Simulation summary

P2 Ta1 V1 [C2]
functional: PET-OMat-S (machine-learned potential)
Voigt–Reuss–Hill shear modulus: 102.2 GPa
aggregate Young's modulus Y (VRH): 256.9 GPa
polycrystalline Poisson's ratio ν (Hill average): 0.257

Ga1 In1 N2 [P-4m2]
functional: PBE
Voigt–Reuss–Hill shear modulus: 71.66 GPa
aggregate Young's modulus Y (VRH): 184.1 GPa
energy relative to the composition-weighted average of InN and GaN in their F-43m forms: 48.17 meV/atom
polycrystalline Poisson's ratio ν (Hill average): 0.284
polycrystalline longitudinal sound velocity: 6.100 km s⁻¹
polycrystalline transverse sound velocity: 3.349 km s⁻¹

Al2 Cu5 Ni1 [Pn-3m]
functional: PET-OMat-S (machine-learned potential)
Voigt–Reuss–Hill shear modulus: 39.24 GPa
aggregate Young's modulus Y (VRH): 107.8 GPa
max. Γ phonon freq. (computed cell): 315.1 cm-1
energy relative to the composition-weighted average of Cu3Al and Ni3Al in their Fm-3m forms: -13.62 meV/atom

C5 Ti1 Zr4 [C2/m]
functional: PET-MAD-S 1.6 (machine-learned potential)
Voigt–Reuss–Hill shear modulus: 159.3 GPa
aggregate Young's modulus Y (VRH): 382.3 GPa
polycrystalline Poisson's ratio ν (Hill average): 0.200
polycrystalline longitudinal sound velocity: 8.257 km s⁻¹
polycrystalline transverse sound velocity: 5.056 km s⁻¹
Debye characteristic temperature from elastic data: 714.1 K